Calculated properties

| Formula | Symmetry | Case | Theory | Remark | Result |
|---|---|---|---|---|---|
| the fourth transition state in the aqueous cleavage of the Si-N bond of Si(NH2)2(OH)-NHSiH3 (a cluster model of silicon nitride) by water (helped by F⁻) | - | 3 further explicit waters, etchant at 1 mol/L, associative path; at this point: H transfer | B3LYP-D4/C-PCM | - | Si-N distance (bond to the leaving group) 2.058 Å; magnitude of the imaginary frequency 837 cm-1 |
| tungsten vacancy defect in the amorphous phase of W36Si14N50 | - | averaged over the different sites | RPBE on r2SCAN geometries | not checked against measurements; a learned potential made the glass; sites were chosen for an easy hop of the host's atom | formation energy (against bulk W) 0.53 eV |
| TiSi (titanium monosilicide) | Pnma | O trapped at a vacancy of Si, O coordination: 5 Ti, incl. E_f(V_Si) vs. elemental Si, O source: H2O, H2 released | RPBE on rescaled r2SCAN geometries | not checked against measurements | solution energy (without zero-point energy) 1.13 eV; solution energy (with zero-point energy from r2SCAN) 0.91 eV |
| HfClBr⁺ + Cl + 2e⁻ channel in electron ionization of gaseous HfCl2Br | - | - | r2SCAN-D4//ωB97X-D3(BJ) | not checked against measurements | thermochemical threshold energy at 0 K 12.70 eV |